DFT results

According to r2SCAN meta-GGA, Nb5Si2 (P4/mbm) has a ΔHf of -0.5 eV/atom. According to r2SCAN meta-GGA, AgGa2ZrO6 (Pc) has a ρ_calc of 6.35 g/cc, an E_hull (compound itself excluded from the hull) of 107 meV per atom, a cohesive energy of 5.24 eV/atom and a D(EF) of 0.12 per eV per atom.